3R-CuCrO2 was studied in r2SCAN+U, where its density-of-states mass of the electrons equals 3.10 mₑ, its electrons' least distance to the next band, among the states near their edge equals 0.00 eV, its electron mass in the lightest direction equals 0.98 mₑ, its electron mass in the heaviest direction equals 1.22 mₑ, its electrons' distance to the next band at their edge equals 0.36 eV and its density-of-states mass of the holes equals 9.17 mₑ.
Br8 Th1 Ti1 (P-43m, no. 215) was studied in HSE06 hybrid DFT, where its calculated least direct gap equals 3.76 eV.
Within r2SCAN+rVV10 with independent particles and HSE06's gap, at long wavelengths, Ca1 O6 Sr1 Ti2 (Pmc21, no. 26) (gap: HSE06, wavelength: 589, thickness: 500) is found to have a long-wave refractive index by independent particles of 2.21 and a long-wave birefringence by independent particles of 0.021.
In2 Mg1 Se4 (I-4, no. 82) was studied in r2SCAN meta-GGA, where its formation energy equals -0.93 eV per atom.
Within r2SCAN meta-GGA, CrB-type HfAl (Cmcm, no. 63) is found to have a density of 9.09 g/cm³, an energy above competing phases of 20 meV/atom, a cohesive energy of 5.43 eV/atom and a states at Fermi level of 0.51 per eV per atom. Experimentally, HfAl (Cmcm) has a density of 9.07 g/cm³ (Bf type, powder, X-ray density from cell).
Within PBE0, O5 P1 Ta1 (P4/nmm, no. 129) is found to have a formation energy of -2.69 eV per atom.
Within anisotropic Eliashberg theory in PBEsol, Ga1 Hf2 Ta5 (P4/mmm, no. 123) is found to have a superconducting temperature by anisotropic Eliashberg theory of 7.8 K.
Within r2SCAN+rVV10, Ca3SnS4 (R3m) is found to have a formation energy of -1.97 eV per atom.
Within r2SCAN+D4, Hg2TaOF5 (Amm2) is found to have a formation energy of -2.54 eV per atom.
Ir1 Lu1 P1 (Pnma, no. 62) was studied in r2SCAN meta-GGA, where its net magnetic moment equals 0.00 μB per atom.
NbO2Cl (P21/m) was studied in r2SCAN+rVV10, where its density-of-states mass of the electrons equals 1.08 mₑ, its electron mass in the lightest direction equals 0.53 mₑ, its electron mass in the heaviest direction equals 6.74 mₑ, its electrons' distance to the next band at their edge equals 0.29 eV, its density-of-states mass of the holes equals 5.57 mₑ and its hole mass in the lightest direction equals 2.15 mₑ.
Bi1 La1 Lu1 O2 (P4/mmm, no. 123) was studied in r2SCAN+rVV10, where its volume equals 20.9 Å³ per atom.
O7 Tc2 (Pbca, no. 61) was studied in r2SCAN meta-GGA, where its formation energy equals -1.38 eV per atom. When O7 Tc2 (Pbca) is measured, the formation enthalpy is -1114 kJ/mol.
Br1 F1 Sn1 (Cmcm, no. 63) was studied in r2SCAN+rVV10, where its lowest optical vibration at Γ equals -76 cm⁻¹ and its highest vibration at Γ, with the longitudinal shift equals 386 cm⁻¹.
As1 Ba1 Mg1 Sb1 (I4/mmm, no. 139) was studied in r2SCAN+rVV10, where its volume equals 29.0 Å³ per atom.
Within r2SCAN, from the optical spectrum, Sb1 Sn2 Te2 (I4/m, no. 87) is found to have a plasma energy of the free electrons of 1.52 eV.
Br1 Cl1 Ge1 (Pnma, no. 62) was studied in r2SCAN+rVV10, where its formation energy equals -0.73 eV per atom.
Cs1 N2 Ta1 (I-42d, no. 122) was studied in r2SCAN+rVV10, where its calculated Kane energy of the transition across the least direct gap equals 3.43 eV.
ZrTiSe4 (P2/c) was studied in r2SCAN+rVV10, where its density equals 5.13 g/cm³, its energy above competing phases equals 27 meV/atom and its cohesive energy equals 5.03 eV/atom.
Within r2SCAN meta-GGA, NiSiSe (P213) is found to have a volume of 15.4 Å³ per atom.
Within r2SCAN meta-GGA, Hf4 Mg1 Se8 (R-3m, no. 166) is found to have a spin polarisation of the current, negative for the minority spin of 0.0 %, a lowest plasma frequency of any direction of 1.66 eV, a highest plasma frequency of any direction of 3.58 eV, a resistivity times mean free path of 27.2 10⁻¹⁶ Ω m², a resistivity times mean free path, along the best axis of 20.2 10⁻¹⁶ Ω m² and a resistivity times mean free path, along the worst axis of 88.9 10⁻¹⁶ Ω m².
Within r2SCAN+rVV10, Cl1 N1 Ta1 (Pmmn, no. 59) is found to have a net magnetic moment of 0.00 μB per atom.
Within HSE06 hybrid DFT, FeSeS (Pmn21) is found to have a calculated least direct gap of 2.30 eV.
Within r2SCAN meta-GGA, Li6 O4 (C2/m, no. 12) is found to have a shear modulus of 58 GPa and a Young's modulus of 139 GPa.